yttrium scandate (space group Pm3̄m, cubic) by GGA-PBEsol -> volume per atom 12 Å³/atom